First-principles data

With r²SCAN, we obtain for the (100) surface of cesium tin selenide (CsSnSe<sub>3</sub>) (space group P-1, triclinic) (17.7 Å slab) a nearest-neighbor distance averaged over all atoms of 2.734 angstrom, a separation of the film's two opposite outermost atomic planes of 15.79 angstrom and a separation of the closest pair of atoms of 2.402 angstrom.
With r²SCAN, we obtain for the (10-10) surface of iron aluminum germanide (FeAl<sub>6</sub>Ge<sub>2</sub>) (space group P-62m, hexagonal) (11.7 Å slab) a nearest-neighbor distance averaged over all atoms of 2.461 angstrom, a separation of the film's two opposite outermost atomic planes of 9.971 angstrom and a separation of the closest pair of atoms of 2.367 angstrom.
With r²SCAN, we obtain for the (100) surface of manganese zirconium tungsten oxide (Mn<sub>2</sub>ZrWO<sub>8</sub>) (space group Cmmm, orthorhombic) (9.7 Å slab) (remark: not the ground state) a nearest-neighbor distance averaged over all atoms of 1.889 angstrom, a separation of the film's two opposite outermost atomic planes of 8.909 angstrom and a separation of the closest pair of atoms of 1.762 angstrom.
Calculations on the (0001) surface of intermetallic Ir<sub>2</sub>Rh (space group P-3m1, trigonal) (19.8 Å slab) with r²SCAN yield a nearest-neighbor distance averaged over all atoms of 2.686 angstrom, a separation of the film's two opposite outermost atomic planes of 17.57 angstrom and a separation of the closest pair of atoms of 2.663 angstrom.
With r²SCAN, we obtain for the (110) surface of lanthanum rhodium phosphide (LaRhP) (space group I4<sub>1</sub>md, tetragonal) (4.3 Å slab) a nearest-neighbor distance averaged over all atoms of 2.438 angstrom, a separation of the film's two opposite outermost atomic planes of 2.955 angstrom and a separation of the closest pair of atoms of 2.205 angstrom.
With r²SCAN, we obtain for the (001) surface of intermetallic MgLa<sub>2</sub> (space group Cmcm, orthorhombic) (14.3 Å slab) a nearest-neighbor distance averaged over all atoms of 3.417 angstrom and a separation of the closest pair of atoms of 3.369 angstrom.
With r²SCAN, we obtain for the (0001) surface of NbGe2 (space group P6422) (13.5 Å film) a nearest-neighbor distance averaged over all atoms of 2.623 angstrom, a separation of the film's two opposite outermost atomic planes of 11.61 angstrom and a separation of the closest pair of atoms of 2.572 angstrom.
Calculations on the (010) surface of MgCd<sub>3</sub>SSe<sub>3</sub> (space group Cm, monoclinic) (4.2 Å slab) with HSE yield a nearest-neighbor distance averaged over all atoms of 2.484 angstrom, a separation of the film's two opposite outermost atomic planes of 2.748 angstrom and a separation of the closest pair of atoms of 2.372 angstrom.